First-principles data

crystal & space group & case & theory & remark & result \\
\hline
Ba$_{3}$AuAg$_{3}$ & - & film, in (100) orientation,, thickness: approx. 11 Å, indexing: ordered cell & optPBE-vdW & - & density of states within about 0.2 eV of the Fermi level 0.637 states/eV per atom \\
PtCu$_{4}$Ga(10$\bar{1}$0) & P$\bar{3}$m1 & slab thickness = 3.6 Å & SG4 & - & density of states within about 0.2 eV of the Fermi level 0.487 states/eV per atom \\
NiCu$_{4}$Al$_{5}$(1 1 0) & P4/mmm & slab thickness = 8.3 Å & r²SCAN+rVV10 & - & density of states within about 0.2 eV of the Fermi level 0.272 states/eV per atom \\
Pt2NiCu9 & P-3m1 & (0001) surface, 18.8 Å film & r²SCAN+rVV10 & - & density of states within about 0.2 eV of the Fermi level 0.436 states/eV per atom \\
Sc$_{2}$ZrIn & I4/mmm & - & vdW-DF-cx & - & density of states within about 0.2 eV of the Fermi level 1.356 states/eV per atom; mean Fermi velocity 2.171 10⁵ m/s \\
rocksalt thulium arsenide & - & - & DFT-LDA & - & density of states within about 0.2 eV of the Fermi level 8.126 states/eV per atom; mean Fermi velocity 0.484 10⁵ m/s; spin polarisation near the Fermi level -92.64 %; largest spin moment on one atom 1.475 μB \\
NbAu$_{4}$(1 1 0) & I4/m & slab thickness = 13.5 Å & MS-PBEl & - & density of states within about 0.2 eV of the Fermi level 0.545 states/eV per atom \\
ZrAu & P4/nmm & (100) surface, 12.3 Å film & r²SCAN+SOC & - & density of states within about 0.2 eV of the Fermi level 0.659 states/eV per atom \\
Ba$_{4}$InO(0 0 1) & I4$_{1}$/a & slab thickness = 18.0 Å & r²SCAN+rVV10 & - & density of states within about 0.2 eV of the Fermi level 1.001 states/eV per atom \\
MoPd$_{2}$(1 0 0) & Cmcm & slab thickness = 4.1 Å & DFT-LDA & - & density of states within about 0.2 eV of the Fermi level 1.542 states/eV per atom \\
LaYNiCu & F$\bar{4}$3m & - & DFT (r2SCAN) & - & density of states within about 0.2 eV of the Fermi level 0.719 states/eV per atom; mean Fermi velocity 4.307 10⁵ m/s \\
Hf$_{4}$C$_{3}$N & - & film, in (110) orientation,, film thickness ~11 Å, {100}-oriented with respect to the parent cubic axes, Ge in place of the outermost C & EV93 & - & density of states within about 0.2 eV of the Fermi level 0.317 states/eV per atom \\
BaMgAu & - & film, in (101) orientation,, film thickness ~12 Å, plane indexed on the ordered lattice, Cu replacing the outermost Au atoms & DFT (PBEsol) & - & density of states within about 0.2 eV of the Fermi level 0.767 states/eV per atom \\
Pt6Pd5Ga & Immm & (001) surface, 17.5 Å film & DFT-LDA & - & density of states within about 0.2 eV of the Fermi level 1.401 states/eV per atom \\
CaZnAl(1 0 0) & Imm2 & slab thickness = 9.0 Å & DFT (r2SCAN) & doubtful & density of states within about 0.2 eV of the Fermi level 0.603 states/eV per atom \\
Sc$_{4}$WRu$_{5}$(1 1 0) & P4/mmm & slab thickness = 8.9 Å & HISS & - & density of states within about 0.2 eV of the Fermi level 0.437 states/eV per atom \\
Cu$_{3}$Al(11$\bar{2}$0) & P3m1 & slab thickness = 5.3 Å & DFT (PBEsol) & - & density of states within about 0.2 eV of the Fermi level 0.393 states/eV per atom \\
Nb2CrMn & Fm-3m & - & MGGAC & - & density of states within about 0.2 eV of the Fermi level 0.843 states/eV per atom; mean Fermi velocity 4.028 10⁵ m/s \\
Sc$_{3}$GeN(1 0 1) & P4/mbm & slab thickness = 7.1 Å & DFT (PBEsol) & - & density of states within about 0.2 eV of the Fermi level 0.820 states/eV per atom \\
InSnSb(11$\bar{2}$0) & P3m1 & slab thickness = 10.7 Å & DFT (r2SCAN) & - & density of states within about 0.2 eV of the Fermi level 0.399 states/eV per atom \\
MgHfNiCu & F$\bar{4}$3m & - & hybrid DFT (HSE06) & - & density of states within about 0.2 eV of the Fermi level 0.551 states/eV per atom; mean Fermi velocity 5.534 10⁵ m/s \\
Hf$_{2}$Ti$_{4}$In$_{3}$(1 0 0) & C2/m & slab thickness = 13.8 Å & DFT (PBEsol) & - & density of states within about 0.2 eV of the Fermi level 1.011 states/eV per atom \\
Pd3InSn2 & Cmcm & (110) surface, 12.2 Å film & SOGGA & - & density of states within about 0.2 eV of the Fermi level 0.499 states/eV per atom \\
Hf$_{4}$GaSnN$_{2}$ & P$\bar{6}$m2 & - & r²SCAN+SOC & - & density of states within about 0.2 eV of the Fermi level 0.374 states/eV per atom \\